We ran r2SCAN on Al2Eu2CaGe4 [C2/m] and found that its Eu local moment is 6.80 μB.
When GaAgBaGe2 [I-4m2] is calculated with r2SCAN, the electronic density of states at the Fermi level N(EF) is 0.20 per eV per atom.
We ran r2SCAN on Sc2Mg2Ag2AuTl [P-4m2] and found that its λ_dip (reflectance) is 540 nm and its reflectance at the dip is 40 %.
When Cu3AgF9 [P21/m] is calculated with r2SCAN, the second-order elastic constant C46 is 1.2 GPa.
When K2FePu3O12 [C2/m] is calculated with r2SCAN, the unsigned on-site spin magnetic moment (Fe, w/ SOC) is 3.69 μB and the total spin magnetic moment with spin-orbit coupling is 9.70 μB per formula unit.
When ZnIr3Sr2Sb4 [P-4m2] is calculated with r2SCAN, the NN Ir–Sb separation is 2.63 Å, the NN Zn–Sb separation is 2.71 Å and the NN Sr–Sb separation is 3.49 Å.
When Zn3NbHf4 [P4/mmm] is calculated with r2SCAN, the cell volume per atom is 18 Å³ per atom.
We ran r²SCAN+rVV10 on GaInCuAgSe4 [I-4] and found that its second-order elastic constant C16 is 0.9 GPa.
When K2GeI2Cl2 [I4/mmm] is calculated with r²SCAN+rVV10, the electron band mass is 0.32 mₑ.
When Ba3CrZr2O9 [C2/m] is calculated with r²SCAN+U, the second-order elastic constant C44 is 106 GPa, the second-order elastic constant C55 is 106 GPa, the second-order elastic constant C66 is 104 GPa, the second-order elastic constant C15 is -0.3 GPa, the second-order elastic constant C25 is 7.3 GPa and the second-order elastic constant C35 is 3.8 GPa.
We ran r²SCAN+rVV10 on CaAgTl2Br5 [Cmc21] and found that its calculated energy gap is 3.1 eV.
When TiNiCu2 [F-43m] is calculated with r2SCAN, the electronic density of states at the Fermi level N(EF) is 0.77 per eV per atom.